Simulation summary

r²SCAN+rVV10 gives zb-GaN:Zn,Ti with Zn on 4.17% and Ti on 4.17% of cation sites (stress-free, Ga₄₄Zn₂Ti₂N₄₈ SQS supercell, one configuration) a mean atomic charge of Ga from Bader analysis of 1.65 e, a mean atomic charge of Ti from Bader analysis of 2.04 e, a mean atomic charge of Zn from Bader analysis of 1.11 e and a mean atomic charge of N from Bader analysis of -1.65 e.